Computed values

Formula, Symmetry, Method, Result
LiZnInF6, P4_2nm, r²SCAN, "conduction-band density-of-states effective mass 0.55 m₀; effective conduction band density of states (300 K) 1e+19 per cm³; energy offset of the second conduction band from the first 1.42 eV; effective mass of a hole (m*h) 3.6 m₀; m*_DOS,h 22 m₀; effective density of states in the valence band at room temperature 2.6e+21 per cm³"
Ce2O2BrCl, P4mm, r2SCAN+U, "conduction-band density-of-states effective mass 1.1 m₀; effective conduction band density of states (300 K) 3.1e+19 per cm³; energy separation to the next conduction band of the same spin 0.12 eV; exchange splitting between the conduction band minima of the two spin channels 0.51 eV; effective mass of a hole (m*h) 14 m₀; m*_DOS,h 7.6 m₀"
Na4VO4(OH), Pnma, r²SCAN, "conduction-band density-of-states effective mass 8.9 m₀; effective conduction band density of states (300 K) 6.7e+20 per cm³; energy offset of the second conduction band from the first 0.00 eV; effective mass of a hole (m*h) 16 m₀; m*_DOS,h 21 m₀; effective density of states in the valence band at room temperature 2.4e+21 per cm³"
LaYO2Se, P2_1/m, r²SCAN, "conduction-band density-of-states effective mass 1.6 m₀; effective conduction band density of states (300 K) 5.1e+19 per cm³; energy offset of the second conduction band from the first 0.00 eV; effective mass of a hole (m*h) 0.85 m₀; m*_DOS,h 1.3 m₀; effective density of states in the valence band at room temperature 3.8e+19 per cm³"
Y3ScC2Se2, P3m1, r²SCAN, "conduction-band density-of-states effective mass 0.94 m₀; effective conduction band density of states (300 K) 2.3e+19 per cm³; energy offset of the second conduction band from the first 0.37 eV; effective mass of a hole (m*h) 0.39 m₀; m*_DOS,h 0.59 m₀; effective density of states in the valence band at room temperature 1.1e+19 per cm³"
Ba2CaBi2, P-3m1, r2SCAN+rVV10, "conduction-band density-of-states effective mass 0.18 m₀; effective conduction band density of states (300 K) 1.9e+18 per cm³; energy offset of the second conduction band from the first 0.65 eV; effective mass of a hole (m*h) 0.33 m₀; m*_DOS,h 0.80 m₀; effective density of states in the valence band at room temperature 1.8e+19 per cm³"
Li2AmF6, P-31m, r²SCAN, "conduction-band density-of-states effective mass 28 m₀; effective conduction band density of states (300 K) 3.7e+21 per cm³; energy separation to the next conduction band of the same spin 0.00 eV; exchange splitting between the conduction band minima of the two spin channels 1.83 eV; effective mass of a hole (m*h) 9.3 m₀; m*_DOS,h 7.3 m₀"
BaCoPuO6, P-31c, r2SCAN+U, "conduction-band density-of-states effective mass 13 m₀; effective conduction band density of states (300 K) 1.2e+21 per cm³; energy separation to the next conduction band of the same spin 0.00 eV; exchange splitting between the conduction band minima of the two spin channels 0.18 eV; effective mass of a hole (m*h) 2.4 m₀; m*_DOS,h 3.2 m₀"
TbMoB4, Pbam, r²SCAN, "conduction-band density-of-states effective mass 1.6 m₀; effective conduction band density of states (300 K) 5.1e+19 per cm³; energy offset of the second conduction band from the first 0.05 eV; effective mass of a hole (m*h) 0.45 m₀; m*_DOS,h 1.1 m₀; effective density of states in the valence band at room temperature 3.1e+19 per cm³"
actinium oxychloride (AcOCl), P4/nmm, r²SCAN, "conduction-band density-of-states effective mass 0.54 m₀; effective conduction band density of states (300 K) 1e+19 per cm³; energy offset of the second conduction band from the first 0.83 eV; effective mass of a hole (m*h) 2.5 m₀; m*_DOS,h 13 m₀; effective density of states in the valence band at room temperature 1.2e+21 per cm³"
K6AtCl5, C2/m, r2SCAN+rVV10, "conduction-band density-of-states effective mass 0.41 m₀; effective conduction band density of states (300 K) 6.5e+18 per cm³; energy offset of the second conduction band from the first 1.93 eV; effective mass of a hole (m*h) 8.4 m₀; m*_DOS,h 6.8 m₀; effective density of states in the valence band at room temperature 4.4e+20 per cm³"
HgIn2NpBr6, R3, r2SCAN+rVV10, "conduction-band density-of-states effective mass 15 m₀; effective conduction band density of states (300 K) 1.4e+21 per cm³; energy separation to the next conduction band of the same spin 0.01 eV; effective mass of a hole (m*h) 1.5 m₀; m*_DOS,h 1.6 m₀; effective density of states in the valence band at room temperature 5e+19 per cm³"
Cs2TaF7, C2/c, r²SCAN, "conduction-band density-of-states effective mass 19 m₀; effective conduction band density of states (300 K) 2e+21 per cm³; energy offset of the second conduction band from the first 0.00 eV; effective mass of a hole (m*h) 30 m₀; m*_DOS,h 19 m₀; effective density of states in the valence band at room temperature 2e+21 per cm³"
Na2VO(P2O7), P21/c, r2SCAN+U, "conduction-band density-of-states effective mass 14 m₀; effective conduction band density of states (300 K) 1.4e+21 per cm³; energy separation to the next conduction band of the same spin 0.00 eV; exchange splitting between the conduction band minima of the two spin channels 0.02 eV; effective mass of a hole (m*h) 8.6 m₀; m*_DOS,h 5.0 m₀"
CaMnF4, C2/c, r2SCAN+U, "conduction-band density-of-states effective mass 0.35 m₀; effective conduction band density of states (300 K) 5.2e+18 per cm³; energy separation to the next conduction band of the same spin 2.72 eV; exchange splitting between the conduction band minima of the two spin channels 0.70 eV; effective mass of a hole (m*h) 7.0 m₀; m*_DOS,h 6.8 m₀"
Fe10O9F11, Pm, r2SCAN+U, "conduction-band density-of-states effective mass 18 m₀; effective conduction band density of states (300 K) 1.9e+21 per cm³; energy separation to the next conduction band of the same spin 0.00 eV; exchange splitting between the conduction band minima of the two spin channels 0.03 eV; m*_DOS,h 15 m₀; effective density of states in the valence band at room temperature 1.5e+21 per cm³"